Calculated properties

At the r²SCAN level, Ca2Sn [Pnma] shows an average volume per atom of 31.9 Å³ per atom.
At the r²SCAN level, Mg2AlCr3S8 [R-3m] shows an average volume per atom of 18.8 Å³ per atom.
At the r²SCAN level, AlGeTe3 [P-31m] shows an average volume per atom of 31.4 Å³ per atom.
According to r²SCAN, MnBO3 [C2/c] has an average volume per atom of 9.1 Å³ per atom.